First-principles data

crystal & method & remark & result \\
\hline
Pm$\bar{3}$n Mo$_3$Si (100)/Pm$\bar{3}$m HfRu (100) junction & r2SCAN+rVV10 & - & work of separation per unit area 4.88 J m⁻²; shortest interatomic distance across the interface 2.36 angstrom; Φ(Mo$_3$Si) − Φ(HfRu) -0.0749 eV \\
Cmcm CaTi$_2$O$_4$ (001)/I4/mcm CuAl$_2$ (101) junction & r2SCAN+rVV10 & - & work of separation per unit area 1.55 J m⁻²; shortest interatomic distance across the interface 1.81 angstrom; Φ(CaTi$_2$O$_4$) − Φ(CuAl$_2$) -1.79 eV \\
Fm-3m Cu(111) on I-42d ZnGeP2(110) & r2SCAN+rVV10 & this method failed a lab check: work of separation & work of separation per unit area 2.02 J m⁻² \\
Fm$\bar{3}$m Ag (111)/C2/m NbSb$_2$ (001) junction, fit 4 & r2SCAN+rVV10 & - & work of separation per unit area 2.00 J m⁻²; shortest interatomic distance across the interface 2.79 angstrom; Φ(Ag) − Φ(NbSb$_2$) 0.841 eV \\
Fm$\bar{3}$m Rh (111)/P2$_1$/m Pt$_6$Si$_5$ (001) junction & r2SCAN+rVV10 & - & work of separation per unit area 4.75 J m⁻²; shortest interatomic distance across the interface 2.26 angstrom; Φ(Rh) − Φ(Pt$_6$Si$_5$) 0.0836 eV \\
Mo (110)/N-ended Ta$_2$N (11$\bar{2}$1) interface & r2SCAN+rVV10 & - & interface separation energy 3.78 J m⁻²; W$_{ad}$ (capped at 2γ_metal) 3.78 J m⁻²; wetting angle θ 83.0 degrees; interfacial spacing d 1.47 angstrom \\
P4/nmm NaMgAs(101) on I4/mmm Pr2O2Te(103), fit 2 & r2SCAN+rVV10 & - & work of separation per unit area 0.885 J m⁻²; shortest interatomic distance across the interface 1.97 angstrom; interfacial dipole -0.320 eV \\
Fddd TiSi$_2$ (111)/P6$_3$/m Si$_3$N$_4$ (10$\bar{1}$0) junction & r2SCAN+rVV10 & this method failed a lab check: work of separation & work of separation per unit area 1.97 J m⁻² \\
Fd$\bar{3}$m NdMg$_2$ (110)/F$\bar{4}$3m HfPdSn (110) junction & r2SCAN+rVV10 & this method failed a lab check: work of separation & work of separation per unit area 2.53 J m⁻² \\
Ag (001)/Cu$_2$O (111) interface & r2SCAN+rVV10 & this method failed a lab check: a work of adhesion's change between two substrates & interface separation energy 1.64 J m⁻²; W$_{ad}$ (capped at 2γ_metal) 1.64 J m⁻²; wetting angle θ 74.7 degrees \\
Fm-3m Pt(100) on P42/mbc PdSe(001) & r2SCAN+rVV10 & this method failed a lab check: work of separation & work of separation per unit area 2.47 J m⁻² \\
Cmcm YSi (111)/P6$_3$/mmc BN (0001) junction, fit 2 & r2SCAN+rVV10 & this method failed a lab check: work of separation & work of separation per unit area 0.349 J m⁻² \\